## monoclinic HfO$_2$(001) surface after amination, with 3.8 bridging NH$_2$ per nm² and 3.8 bridging OH per nm², band of the bend of NH bonded to three Hf (the higher in wavenumber of 2 such; one mode per cell) at the reacting site after the step N-H* + HfCl4 → N-HfCl3* + HCl, 1.1 nm² cell
rev-vdW-DF2 results
remark: such values missed their lab check in r2SCAN+rVV10; the product may have lower forms
harmonic frequency ω: 756 cm^-1

## β-Ga2O3 (space group C2/m), Be on Ga's site next to Si on Ga's site, charge 0, at a 4-fold site of Ga, C1 symmetry, local vibrational mode: the 3rd highest of 4
RPBE at r²SCAN's lattice results
remark: its lab check passed, but had no case like this; may lie within the host's longitudinal optical band
harmonic frequency ω: 818 cm^-1

## Mo(110) covered by half a monolayer of O in 3-fold hollow sites with (2×1) periodicity, band of the skeletal bend at N bonded to two C and two Mo (mixed with the antisymmetric Mo-N stretch of N bonded to two C and two Mo; the lower in wavenumber of 2 such; one mode per cell) at the reacting site after the step SiMe3(NMe2) → SiMe3* + NMe2*, 1.1 nm² cell
r²SCAN+rVV10 results
remark: such values missed their lab check in r2SCAN+rVV10; the product may have lower forms
harmonic frequency ω: 461 cm^-1
harmonic frequency of the deuterated isotopologue (D replacing H): 413 cm^-1

## (101) surface of α-cristobalite SiO$_2$ with 4.9 Q³ silanols/nm², band of the C-H stretch of CH bonded to two C and Ru (5 modes per cell) at the reacting site before the step O-Ru(C5H5)(CO)2* + H2O → O-Ru(OH)(CO)2* + CpH (earlier: RuCpEt(CO)2 binds at O-H and loses Et as C2H6), 1.6 nm² cell
r²SCAN+rVV10 results
remark: such values missed their lab check in r2SCAN+rVV10
intensity-weighted mean harmonic frequency: 3241 cm^-1
anharmonic frequency (Morse estimate): 3118 cm^-1
harmonic frequency of the deuterated isotopologue (D replacing H): 2409 cm^-1

## β-Si$_3$N$_4$(0001) covered with NH$_2$ (6.0 nm⁻²) and NH (6.0 nm⁻²), band of the rock of NH2 bonded to Si (mixed with the Si-N stretch of NH2 bonded to Si; motion of the slab's own bonds; the lower in wavenumber of 2 such; one mode per cell) at the reacting site after the step N-H* + N-Hf(NH2)3* → (N)2Hf(NH2)2* + NH3 (earlier: HfCl4 binds at N-H and loses Cl as HCl, then NH3 replaces the grafted group's Cl with NH2, releasing HCl (three times)), 1.5 nm² cell
rev-vdW-DF2 results
remark: such values missed their lab check in r2SCAN+rVV10; the product may have lower forms; less sure, as it couples to atoms that were held
harmonic frequency ω: 867 cm^-1

## Si(100)-(2×1), with one H on each dimer atom, band of the bend of SiH bonded to three Si (6 modes per cell) at the reacting site after the step Si-H* + Mo(NtBu)2(NMe2)2 → Si-Mo(NtBu)2(NMe2)* + HNMe2, 1.2 nm² cell
r²SCAN+rVV10 results
remark: the product may have lower forms
intensity-weighted mean harmonic frequency: 630 cm^-1
harmonic frequency of the deuterated isotopologue (D replacing H): 464 cm^-1

## bare Cu(110), gain peak (mostly the symmetric C-H stretch of CH3 bonded to N) in the infrared difference spectrum (after less before, reacting groups only, field normal to the surface, 20 cm-1 line width) of the step SiMe3(NMe2) → SiMe3* + NMe2*, 1.1 nm² cell
r²SCAN+rVV10 results
remark: such values missed their lab check in r2SCAN+rVV10; the product may have lower forms
harmonic frequency ω: 2932 cm^-1

## OH/H-terminated GaAs(110) (one OH on each surface Ga, one H on each surface As), band of the rock of CH3 bonded to Si (the 3rd highest in wavenumber of 3 such; one mode per cell) at the reacting site after the step O-H* + SiMe3(NMe2) → O-SiMe3* + HNMe2, 1.4 nm² cell
DFT (PBEsol) results
remark: the product may have lower forms
harmonic frequency ω: 645 cm^-1

## Ge(110) covered with hydrogen except at the reacting site, band of the twist of BH2 bonded to two Ge (mixed with the wag of H bonded to B and Ge; one mode per cell) at the reacting site after the step B2H6(g) → BH3* + BH3(g) (at two bonded surface atoms (bare Ge and bare Ge)), 1.4 nm² cell
r²SCAN+rVV10 results
remark: the product may have lower forms
harmonic frequency ω: 955 cm^-1
harmonic frequency of the deuterated isotopologue (D replacing H): 691 cm^-1

## gallium mononitride, $\mathrm{Be_{i}}$–$\mathrm{As_{N}}$ center, charge +2, Cs symmetry, local vibrational mode: the 5th highest of 7, in a phonon gap
r2SCAN meta-GGA results
remark: its lab check passed, but had no case like this
harmonic frequency ω: 453 cm^-1

## amorphous InGaZnO$_4$ surface with 6.9 OH groups per nm², band of the O-H stretch of OH bonded to Ga (one mode per cell) at the reacting site before the step O-GaMe2* + H2O → O-GaMe(OH)* + CH4 (earlier: GaMe3 binds at O-H and loses Me as CH4), 1.2 nm² cell
rev-vdW-DF2 results
remark: such values missed their lab check in r2SCAN+rVV10; one small patch, and a learned potential made the glass
harmonic frequency ω: 3677 cm^-1

## uncovered (111) face of iridium, band of the rock of CH3 bonded to Si (mixed with the antisymmetric Si-C stretch of CH3 bonded to Si; the 2nd highest in wavenumber of 3 such; 2 modes per cell) at the reacting site before the step Cl* + SiMe3* → SiMe3Cl (earlier: SiMe3Cl dissociates at its bond to Cl), 1.0 nm² cell
rev-vdW-DF2 results
remark: such values missed their lab check in r2SCAN+rVV10
intensity-weighted mean harmonic frequency: 713 cm^-1